First-principles data

- adsorbate-free anatase TiO₂(101), ordered monolayer of the thiol C10H5F17S (R-SH → RS* + H*, R = 1H,1H,2H,2H-perfluorodecyl, H* on a surface anion), packing density 3.45 molecules/nm², 2 per supercell: optB88-vdW on rev-vdW-DF2 geometries (remark: not checked against measurements; protons moved, so the layer isn't quite the equation's product) per-molecule reaction energy ΔE_r (from the uncoated surface and gaseous reactant, ΔE_r < 0 favorable) -1.96 eV
- C54-TiSi₂, orientation-averaged, single crystal, totally diffuse boundaries (p = 0), shortest axis a, longest c: r2SCAN + a Boltzmann size-effect model (remark: not checked against measurements; its bulk resistivity comes from a calculation that missed its lab check) film resistivity ρ at t = 5 nm, T = 295 K 23.0 μΩ-cm, film resistivity ρ at t = 10 nm, T = 295 K 17.2 μΩ-cm, film resistivity ρ at t = 20 nm, T = 295 K 14.0 μΩ-cm, film resistivity ρ at t = 50 nm, T = 295 K 12.1 μΩ-cm
- CF₄ adsorbed on F-terminated Si(100)-(2×1) with one F per dimer atom, intact molecule, surface coverage 0.85 nm^-2: r2SCAN+rVV10 min. nonbonded d(F···F), adsorbate-surface 2.79 Å, largest Δd(C-F) on adsorption 0.018 Å
- amorphous In-Ga-Zn oxide (In:Ga:Zn = 1:1:4), O atom (of a hydroxyl; neighbours Zn at 2.02 Å (which has 4 O), In at 2.10 Å (4 O), Zn at 2.34 Å (5 O); H at 1.009 Å; 1.01 Å from the defect) at interstitial H (charge -1; as a hydroxyl; nearest metals In at 2.5 Å, Zn at 2.7 Å, Zn at 2.7 Å, Zn at 2.7 Å and Zn at 2.7 Å): HSE06 ΔSCF on r2SCAN geometries (remark: a learned potential made the glass; metals trap two of the electrons, and in HSE06 such forms are almost never as stable as charge +1; includes a lasting rearrangement of the glass; without the cell's charged background, about 0.2 eV higher per unit of positive charge) E_B(O 1s) − ⟨E_B(O 1s, defect-free film)⟩ 0.27 eV
- Si(nPr)Cl3 adsorbed on hydroxylated monoclinic ZrO2(-111), with 4.5 bridging OH per nm², intact molecule, surface coverage 0.75 nm^-2: r2SCAN+rVV10 (remark: partly dissociated, with a bond stretched by over 18%; at best metastable, as a reacted form is lower in r2SCAN+rVV10; a bond of the surface opens) net QTAIM charge of the adsorbate 0.09 e, vacuum energy level shift on adsorption 0.41 eV
- selenium occupying one tungsten site in a single layer of 2H-WSe₂ in vacuum with both in-plane lattice constants reduced by 2%: rev-vdW-DF2 (remark: an unsure charge correction; such values missed their lab check) (2−/−) defect level above the top of the valence band 2.04 eV, (2−/−) defect level below the bottom of the conduction band -0.49 eV, position of the -1/-2 defect transition level relative to E_vac -3.20 eV
- the reaction BC* → B* + C* on Si-terminated TaSi2(10-12): harmonic transition-state theory on RPBE//rev-vdW-DF2 log10 k_fwd (s⁻¹) at 200 °C -3.3, log10 k_fwd (s⁻¹) at 300 °C -0.5, log10 k_fwd (s⁻¹) at 400 °C 1.5
- the reaction SiH2N(CH3)2* → SiHN(CH3)2* + H* on Ni/Si-terminated NiSi(111): harmonic transition-state theory on RPBE//rev-vdW-DF2 (remark: the surface itself rearranges) log10 k_fwd (s⁻¹) at 200 °C 5.3, log10 k_fwd (s⁻¹) at 300 °C 6.6, log10 k_fwd (s⁻¹) at 400 °C 7.5, lg(k_rev/s⁻¹) at 300 °C, site-normalised, unit coverages 3.3